DFT results

Task: estimate the r²SCAN result for orthorhombic ZrTiIr (space group Imma) (remark: metallic, and in good metals electrons carry most of the heat).
Answer: electronic thermal conductivity LσT at 300 K (Wiedemann–Franz) 21 W/(m K), ratio of bulk to shear moduli (K/G) 2.23, longitudinal wave velocity 5.31 km s⁻¹, shear-wave speed cs 2.81 km s⁻¹, average sound velocity 3.14 km s⁻¹, characteristic Debye temperature Θ 360 K and theoretical minimum κL 0.90 W/(m K)

Task: estimate the r²SCAN result for monoclinic rhodium monosilicide (space group P2₁/c).
Answer: CIE 1976 lightness 75, color coordinate a* 1, colour coordinate b* 2 and C*ab 2

Task: estimate the r²SCAN result for hexagonal ErCuPb (space group P6₃mc).
Answer: reflectance at 450 nm 50 %, reflectance at 550 nm 57 %, reflectance at 633 nm 59 % and reflectance at 650 nm 59 %

Q: What does r²SCAN give for monoclinic RhIr₅B₄ (space group C2/m)?
A: The second-order elastic constant C46 is 25.8 GPa.